formula & space group & system & functional & remark & result \\
\hline
Pt-Ni-Sn compound Pt$_2$Ni$_3$Sn$_4$ & No. 156 & - & HSE06 & - & density of states within about 0.4 eV of the Fermi level 0.325 states/eV per atom \\
Rb$_4$PtAs$_2$ (rubidium platinum arsenide) & No. 166 & As-site Sn (Sn$_{As}$), 1 out of 8 & r2SCAN & - & density of states within about 0.4 eV of the Fermi level 0.665 states/eV per atom \\
hcp cadmium & - & neutral C interstitial (C$_{i}$), periodic cell with 36 atoms & r2SCAN & - & density of states within about 0.4 eV of the Fermi level 0.301 states/eV per atom \\
Ru5Rh4Pt & Pm & neutral Ru vacancy (site 3 of 5), 40-atom cell & HSE03 & - & density of states within about 0.4 eV of the Fermi level 0.973 states/eV per atom \\
Pd$_5$Cu$_2$Sb (palladium copper antimonide) & No. 12 & neutral Cu vacancy (V$_{Cu}$), periodic cell with 32 atoms & PBEsol & - & density of states within about 0.4 eV of the Fermi level 0.438 states/eV per atom \\
K$_3$Ta$_2$PbO$_9$ (potassium tantalum lead oxide) & No. 164 & neutral K vacancy (V$_{K}$) (site 2 of 2), periodic cell with 30 atoms & PBEsol & - & density of states within about 0.4 eV of the Fermi level 0.545 states/eV per atom \\
YIn$_7$P$_8$ (yttrium indium phosphide) & No. 69 & pair in the close arrangement & PBEsol & - & density of states within about 0.4 eV of the Fermi level 0.431 states/eV per atom \\
Se$_3$Te$_3$TiZr$_2$ & No. 8 & - & HSE06 & - & density of states within about 0.4 eV of the Fermi level 0.170 states/eV per atom \\
Ir$_2$O$_9$PW$_2$ & No. 1 & pair in the close arrangement & HSE06 & - & density of states within about 0.4 eV of the Fermi level 0.153 states/eV per atom \\
Pd$_7$CuAs$_2$ (palladium copper arsenide) & No. 139 & As-site Pb (Pb$_{As}$), 1 out of 6 & MS-B86bl & - & density of states within about 0.4 eV of the Fermi level 0.504 states/eV per atom \\
Ga3AlN2As2 & Cm & neutral Al interstitial, 32-atom cell & mBEEF & - & density of states within about 0.4 eV of the Fermi level 0.117 states/eV per atom \\
ordered RhZn$_2$Ge$_{0.5}$Si$_{0.5}$ & No. 187 & neutral Rh vacancy (V$_{Rh}$) (next to 3 Ge and 8 Zn), periodic cell with 32 atoms & HSE06 & - & density of states within about 0.4 eV of the Fermi level 0.176 states/eV per atom \\
SbTeU & No. 129 & U-site Hf (Hf$_{U}$), 1 out of 8 & r2SCAN & - & density of states within about 0.4 eV of the Fermi level 0.781 states/eV per atom; spin polarisation near the Fermi level 75.35 %; net spin moment of the cell 19.29 μB; largest spin moment on one atom 2.671 μB \\
Ti-Mn-Co-Sn compound TiMnCoSn & No. 216 & neutral Mn-on-Co antisite defect (Mn$_{Co}$), periodic cell with 32 atoms & PBEsol & doubtful: the moment doesn't fit the electron count, so bands are partly filled on this k-mesh & density of states within about 0.4 eV of the Fermi level 0.704 states/eV per atom; spin polarisation near the Fermi level -16.44 %; net spin moment of the cell 1.585 μB; largest spin moment on one atom 1.109 μB \\
Ca-Au-Ag-Al compound Ca$_2$Au$_4$AgAl$_3$ & No. 115 & neutral Ca vacancy (V$_{Ca}$), periodic cell with 30 atoms & PBEsol & - & density of states within about 0.4 eV of the Fermi level 0.418 states/eV per atom \\
Mn-Ni compound Mn$_3$Ni & No. 139 & - & PBEsol & doubtful & density of states within about 0.4 eV of the Fermi level 1.149 states/eV per atom; spin polarisation near the Fermi level 24.17 %; largest spin moment on one atom 1.405 μB \\
Ti-Ru-Al compound Ti$_3$Ru$_4$Al & No. 47 & - & BEEF-vdW & - & density of states within about 0.4 eV of the Fermi level 0.410 states/eV per atom \\
ordered Sn$_{0.4}$Ge$_{0.2}$Si$_{0.4}$ & No. 12 & Ge-site P (P$_{Ge}$), 1 out of 6 & PBEsol & - & density of states within about 0.4 eV of the Fermi level 0.296 states/eV per atom \\
BiAs3 & R-3m & neutral Bi vacancy, 32-atom cell & HSE06 & - & density of states within about 0.4 eV of the Fermi level 0.236 states/eV per atom \\
WVO$_4$ (tungsten vanadium oxide) & No. 113 & - & HSE06 & - & density of states within about 0.4 eV of the Fermi level 0.311 states/eV per atom \\
4H-Ag & P63/mmc & Ca substituting for Ag (site 2 of 2), 1 in 36 & r2SCAN & doubtful & density of states within about 0.4 eV of the Fermi level 0.254 states/eV per atom \\
Pd6NiAg & P4/mmm & neutral Ag vacancy, 32-atom cell & PBEsol & - & density of states within about 0.4 eV of the Fermi level 1.387 states/eV per atom; spin polarisation near the Fermi level -28.56 %; net spin moment of the cell 6.956 μB; largest spin moment on one atom 0.879 μB \\
Rh-Au-In compound Rh$_5$AuIn$_4$ & No. 123 & Rh-site Pd (Pd$_{Rh}$) (next to 8 In and 6 Rh), 1 out of 20 & PBEsol & - & density of states within about 0.4 eV of the Fermi level 0.565 states/eV per atom \\
CaPtAs (calcium platinum arsenide) & No. 109 & As-site Si (Si$_{As}$) (site 1 of 3), with 16.7% silicon & PBEsol & - & density of states within about 0.4 eV of the Fermi level 0.421 states/eV per atom \\